Simulation summary

Within rVV10, C<sub>4</sub>H<sub>8</sub>CuN<sub>2</sub>O<sub>4</sub> (space group P2<sub>1</sub>/c) (at 2 GPa) is found to have a direction-averaged hole mass m<sub>h</sub> (harmonic mean) of 3.738 m₀ and a maximum site-projected spin moment of 0.607 Bohr magnetons.

Ca<sub>2</sub>NiPdO<sub>6</sub> (space group R3) was studied in r²SCAN (remark: doubtful), where its direction-averaged hole mass m<sub>h</sub> (harmonic mean) equals 4.451 m₀.

Within HSE, Ni5Sn2 (space group P4/mmm) is found to have a formation enthalpy of -0.11 eV atom⁻¹.

Within r²SCAN, Mg<sub>2</sub>MnAs<sub>2</sub>O<sub>8</sub> (space group P-1) is found to have a magnetization M of 0.38 μB/atom.

BaSn2 (space group P6/mmm) was studied in HSE, where its calculated electronic band gap equals 0.00 eV.

Within DFT-LDA, C14H14N4O6 (space group P-1) (+2.4% uniaxial strain along [010]) is found to have a calculated electronic band gap of 1.82 eV.

Within PET-OMat-S+D3(BJ) (machine-learned potential), C<sub>3</sub>I<sub>3</sub>P<sub>3</sub> (space group R-3c) (at 3 GPa) is found to have a volume of 22.0 A^3/atom.

Within PET-OMat-S (machine-learned potential), ordered CdS<sub>0.6</sub>Se<sub>0.4</sub> (space group Immm) is found to have a volume of 22.0 A^3/atom.

Within GGA-PBEsol, AuAg2Sb4 (space group C2/m) is found to have a near-Fermi-level density of states (DOS, window half-width ≈ 0.2 eV) of 0.394 states/eV per atom.

Within HSE, CsZnP (space group P-6m2) (-2.4% uniaxial strain along [1-100], other dimensions held) is found to have a conduction-band effective mass of 0.23 m₀.

TiFe<sub>2</sub>In (space group P4/mmm) was studied in r²SCAN (remark: doubtful: it relaxed to a cell whose proportions differ from the given one's by over 8%), where its volume equals 15.2 A^3/atom.

C<sub>2</sub>H<sub>6</sub>N<sub>10</sub>O<sub>2</sub> (space group P-1) was studied in optB86b-vdW (remark: doubtful), where its conduction-band effective mass equals 3.22 m₀.

Within DFT-LDA, Li<sub>3</sub>CrH<sub>6</sub> (space group C2/m) (remark: doubtful) is found to have a direction-averaged hole mass m<sub>h</sub> (harmonic mean) of 5.699 m₀.

NbGeC<sub>2</sub> (space group P3m1) (+2% biaxial strain in the (0001) plane) was studied in DFT-LDA, where its volume equals 13.0 A^3/atom.

Ge<sub>2</sub>SiC (space group R-3m) (at 1 GPa) was studied in MS0, where its near-Fermi-level density of states (DOS, window half-width ≈ 0.2 eV) equals 0.158 states/eV per atom.

NbAs<sub>2</sub> (niobium diarsenide) (space group C2/m) (started as C2) was studied in DFT-LDA (remark: doubtful: it includes the strain energy of another functional's geometry), where its formation enthalpy equals -0.58 eV atom⁻¹.

Within HSE, Sn<sub>2</sub>TeO<sub>5</sub> (space group P-42<sub>1</sub>c) is found to have a volume of 18.2 A^3/atom.

CoPt<sub>2</sub>Ni<sub>6</sub> (space group C2/m) was studied in GGA-PBEsol, where its ρ equals 12.81 g/cm³, its ⟨d<sub>NN</sub>⟩ equals 2.475 Å, its lattice parameter along the a axis equals 10.76 Å, its unit cell dimension b equals 3.567 Å, its unit-cell parameter c equals 5.714 Å and its conventional unit-cell parameter β equals 108.7 deg.

CoSn (space group C2/m) was studied in r²SCAN, where its near-Fermi-level density of states (DOS, window half-width ≈ 0.2 eV) equals 0.692 states/eV per atom.

infinite-layer YNiO2 (space group P4/mmm) was studied in GGA-PBEsol, where its volume equals 11.2 A^3/atom.

Within GW (G0W0@PBE), C<sub>4</sub>H<sub>6</sub>Cl<sub>10</sub>Ge<sub>4</sub> (space group P-1) is found to have a calculated E<sub>g</sub>^dir of 6.601 eV.

Cs<sub>4</sub>CdAs<sub>2</sub> (space group R-3m) was studied in BLYP+D3(BJ), where its conduction-band effective mass equals 0.28 m₀.

Within r2SCAN-L, TiIn<sub>2</sub>AlO<sub>6</sub> (space group R3) (-2% biaxial strain in the (0001) plane) is found to have a magnetization M of 0.09 μB/atom.

Sc<sub>2</sub>In<sub>3</sub>Ga<sub>2</sub>N<sub>7</sub> (space group I4mm) (at 2 GPa) was studied in GGA-PBEsol, where its near-Fermi-level density of states (DOS, window half-width ≈ 0.4 eV) equals 0.082 states/eV per atom.